{"formula": "ScPtAl", "sg": "Pnma", "xc": "r²SCAN", "remark": "without LO-TO splitting", "highest optical phonon frequency at Γ [cm^-1]": 342}
{"formula": "Mg14ZnFeO16", "sg": "Pmmm", "xc": "r2SCAN+U", "first moment of the normalized magnesium partial phonon density of states [cm^-1]": 345, "first moment of the normalized zinc partial phonon density of states [cm^-1]": 190, "first moment of the normalized iron partial phonon density of states [cm^-1]": 228, "first moment of the normalized oxygen partial phonon density of states [cm^-1]": 438}
{"formula": "PtSnTe", "sg": "P213", "xc": "r²SCAN", "second-order elastic constant C11 [GPa]": 206, "second-order elastic constant C12 [GPa]": 57.4, "second-order elastic constant C44 [GPa]": 53.2}
{"formula": "perovskite NdMnO₃", "case": "temp. 300 K", "xc": "r2SCAN+U", "frequency at 50% cumulative lattice thermal conductivity [cm^-1]": 66, "frequency at 90% cumulative lattice thermal conductivity [cm^-1]": 289}